Simulation summary

formula	space group	case	theory	remark	result	measured
monoclinic lead metatantalate	C2/m, no. 12	-	r2SCAN meta-GGA	-	static k value 26.9	PbTa2O6 (orthorhombic): static permittivity 300 (ceramic, 298 K, small-signal, approximate)
rhombohedral GaAl₂BP₄	R3m, no. 160	under biaxial strain of +1.2% in the (0001) plane	r2SCAN meta-GGA	-	a 3.761 angstrom; c-axis lattice parameter 36.53 angstrom; density 2.877 g/cm3; average nearest-neighbor distance ⟨dNN⟩ 2.227 angstrom; shortest bond length from Al to its first coordination sphere 2.329 angstrom; maximum first-shell Al–neighbour separation r_max 2.371 angstrom	-
hexagonal RuPd₅	P6̄2m, no. 189	under uniaxial strain of +3% in the [112̄0] direction	DFT-LDA	-	density of states N(E) averaged over approximately EF ± 0.2 eV 1.941 states/eV per atom; E_strain 8.284 meV/atom; tension-positive uniaxial stress 6.123 GPa	-
orthorhombic Mn₂FePd	Pmm2, no. 25	P = 4 GPa	HSE06 hybrid DFT	doubtful: the cells may be in different spin or electronic states, so their differences needn't come from the stated change	lowest optical phonon frequency at Γ (imaginary shown as negative) -160.5 cm^-1	-
orthorhombic HfZr₂NbN₄	Pmm2, no. 25	-	DFT (PBEsol)	-	electrical resistivity at 300 K 22.8 μΩ-cm	-
RbAgF2	R-3m	-	SevenNet-l3i5 (machine-learned potential)	-	c44 2.09 GPa; VRH Poisson's ratio 0.375; isotropic aggregate VP 2.407 km/s; polycrystalline shear wave velocity 1.075 km/s; Debye temperature ΘD from the average sound velocity 119.7 K	-
rhombohedral SrAu₂Zn	R3̄m, no. 166	-	DFT (PBEsol)	-	K0 60 GPa	-
tetragonal MnNiGa	I4mm, no. 107	-	OFR2	-	net spin moment 1.00 μ_B/atom	-
monoclinic AlB₄N₃P₂	Cm, no. 8	-	DFT (PBEsol)	-	density of states N(E) averaged over approximately EF ± 0.2 eV 0.161 states/eV per atom	-
cubic TiPdNiGa	F4̄3m, no. 216	-	DFT (PBEsol)	without LO-TO splitting	highest optical phonon frequency at Γ 227 cm^-1	-
GeSnS2Se2	Cm	on the lattice of ZrSnS2Se2	DFT-LDA	-	calculated smallest direct gap 0.331 eV	-
monoclinic La₂AuZn	Pm, no. 6	-	DFT (PBEsol)	-	atomic volume 26.1 A^3/atom	-
tetragonal CaMg₂Zn₃	P4/mmm, no. 123	-	HSE06 hybrid DFT	-	ΔHf -0.12 eV atom⁻¹	-
In2Al5As4P3	R3m	+0.5% biaxial strain in the (0001) plane	r2SCAN meta-GGA	-	a 4.056 angstrom; c-axis lattice parameter 69.24 angstrom; density 3.824 g/cm3; average nearest-neighbor distance ⟨dNN⟩ 2.450 angstrom; shortest bond length from In to its first coordination sphere 2.519 angstrom; maximum first-shell In–neighbour separation r_max 2.565 angstrom	-
tetragonal Mg₂PtPd	P4/mmm, no. 123	-	PET-OMat-S (machine-learned potential)	-	atomic volume 16.0 A^3/atom	-
orthorhombic Sc₃AlO	Pmmm, no. 47	-	HSE06 hybrid DFT	-	density of states N(E) averaged over approximately EF ± 0.2 eV 0.412 states/eV per atom	-
monoclinic InGa₂PSb₂	Cm, no. 8	-	M06	-	calculated smallest direct gap 0.716 eV	-
tetragonal Mg₄IrCu	I422, no. 97	P = 5 GPa	r2SCAN meta-GGA	-	volumetric change -5.827 %	-
rhombohedral Ti₂NP	R3m, no. 160	using the Ti₂NAs cell parameters	DFT (PBEsol)	doubtful	electrical resistivity at 300 K 25.2 μΩ-cm	-
Al3PAsSb	Cm	-	DFT-LDA	doubtful: it includes the strain energy of another functional's geometry	ΔHf -0.38 eV atom⁻¹	-
monoclinic BeZn₅S₄Te₂	Cm, no. 8	-	DFT (PBEsol)	-	lowest optical phonon frequency at Γ (imaginary shown as negative) 37.11 cm^-1	-
CdHgSe2	P4/mmm	-	DFT (PBEsol)	doubtful	mixing energy relative to CdSe and HgSe in the Fm3̄m structure 2.594 meV/atom	-
trigonal Li₃LuSc₂Te₆	P3̄1m, no. 162	-	MACE-MPA-0 (machine-learned potential)	-	Hill-averaged shear modulus GH 22.36 GPa; E_VRH 55.29 GPa; highest phonon frequency at q = 0 for the cell used in the calculation 272.5 cm^-1; mixing energy relative to LiLuTe₂ and LiScTe₂ in the P3̄m1 structure 1.545 meV/atom; VRH Poisson's ratio 0.236; isotropic aggregate VP 3.436 km/s	-
CdZn2S3	I-4m2	+1.5% biaxial strain in the (001) plane	Stillinger-Weber (force field)	-	E_strain 3.714 meV/atom; mean biaxial stress (tension positive) 1.843 GPa	-
orthorhombic zirconium germanate	Cmmm, no. 65	-	SevenNet-l3i5 (machine-learned potential)	-	K0 204 GPa	ZrGeO4 (I41/a): bulk modulus 238 GPa
tetragonal W₅Ti₃	P4̄m2, no. 115	-	HISS	-	calculated band gap Eg 0.00 eV	-
rhombohedral Hf₂Ti₃Rh	R3̄m, no. 166	-	SevenNet-l3i5 (machine-learned potential)	without LO-TO splitting	highest optical phonon frequency at Γ 258 cm^-1	-
Al4BN5	R3m	-	SevenNet-0 (machine-learned potential)	-	atomic volume 9.8 A^3/atom	-
hexagonal TaMoC₂	P6̄, no. 174	using the TaNbC₂ cell parameters	DFT (PBEsol)	-	electrical resistivity at 300 K 87.6 μΩ-cm	-
orthorhombic Ti₃Zn₂Ga	Cmmm, no. 65	-	DFT (PBEsol)	-	K0 126 GPa	-
tetragonal Cu₂FeCl₄	I4̄2m, no. 121	-	r2SCAN meta-GGA	-	directionally averaged hole effective mass (harmonic mean) 2.896 mₑ; highest phonon frequency at q = 0 for the cell used in the calculation 323.0 cm^-1; max. atomic spin moment ms 3.435 μB	-
Zr4CO	P2/m	-	HSE06 hybrid DFT	without LO-TO splitting	highest optical phonon frequency at Γ 597 cm^-1	-